Computed values

PBEsol run on NiZnInBi (P3m1), +0.5% biaxial strain in the (0001) plane finished: lattice constant a = 4.298 Å, cell length c = 4.997 Å, volumetric mass density = 9.304 g cm⁻³, mean NN distance = 2.563 Å, minimum distance from Bi to its nearest neighbors = 2.705 Å, distance from Bi to its farthest first-shell neighbor = 3.257 Å
PBE run on Ni2Cu3Al5 (P4/mmm) finished: heat of formation = -0.37 eV atom⁻¹
PBEsol run on HfTi3Si4 (hafnium titanium silicide) (#6), -2.4% [001] uniaxial strain finished: DOS near E_F (about ±0.2 eV) = 0.284 states/eV per atom, E_strained − E_unstrained = 5.151 meV atom⁻¹, tension-positive uniaxial stress = -4.406 GPa
PBEsol run on Fe2CoPd intermetallic (#123), under biaxial strain of -4.5% in the (001) plane finished: calculated E_g = 0.00 eV
GFN1-xTB (tight binding) run on willemite-II Si3N4 (I-43d), -0.5% biaxial strain in the (111) plane finished: calculated E_g = 4.61 eV [observed: unstrained Si3N4 (amorphous): band gap 5.0 eV (approximate value)]
PBE run on V3CrO8 (vanadium chromium oxide) (#12), under biaxial strain of -1.5% in the (100) plane finished: DOS near E_F (about ±0.4 eV) = 0.441 states/eV per atom, spin polarization near the Fermi level = 74.11 %, maximum spin magnetic moment on a single atom = 2.455 μ_B, E_strained − E_unstrained = 4.164 meV atom⁻¹, avg. in-plane stress (+ = tension) = -4.348 GPa
r2SCAN run on MnPtSb (manganese platinum antimonide) (#131) finished: calculated E_g = 0.00 eV
PBEsol run on rock-salt molybdenum mononitride (#225), fixed TiN cell finished: mean NN distance = 2.103 Å, Mo-site bond length averaged over the 6 nearest neighbours = 2.103 Å
PBE run on Au2Ni3Sn2 (C2/m), +1.5% uniaxial strain along [001] finished: lattice constant a = 11.91 Å, unit-cell edge length b = 4.048 Å, cell length c = 5.361 Å, volumetric mass density = 10.95 g cm⁻³, mean NN distance = 2.594 Å, minimum distance from Ni to its nearest neighbors = 2.583 Å
PBE+D3(BJ) run on In6Te2Se3S (#8), under biaxial strain of -4.5% in the (010) plane finished: E_strained − E_unstrained = 21.84 meV atom⁻¹, avg. in-plane stress (+ = tension) = -2.597 GPa
r2SCAN run on IrNi3Si4 (Cc), +0.8% uniaxial strain along [001] finished: DOS near E_F (about ±0.4 eV) = 0.264 states/eV per atom, E_strained − E_unstrained = 0.665 meV atom⁻¹, tension-positive uniaxial stress = 2.120 GPa
LDA run on Be2SnSiN4 (Aem2) finished: volume = 9.4 Å3/atom